Computed values

formula  symmetry  system  theory  remark  result
tetragonal PbSrTi<sub>2</sub>O<sub>6</sub>  P4/mmm  at 4 GPa  optB88-vdW  doubtful  harmonic average of the effective mass of holes over crystal directions 1.463 mₑ
tetragonal Mn<sub>2</sub>AlAu  P4/mmm  -  DFT-PBEsol  -  D<sub>calc</sub> 9.980 g/cc; mean nearest-neighbour distance 2.675 Å; lattice parameter a 3.782 Å; c 3.883 Å; average Au-site bond length (8 nearest neighbors) 2.692 Å
tetragonal CaAgAsS<sub>4</sub>  I-4  -  DFT-r2SCAN  doubtful  harmonic average of the effective mass of holes over crystal directions 3.567 mₑ
tetragonal Zn<sub>2</sub>HgS<sub>2</sub>Te  I-4m2  at 1.5 GPa  AM05  -  effective mass of electrons 0.08 mₑ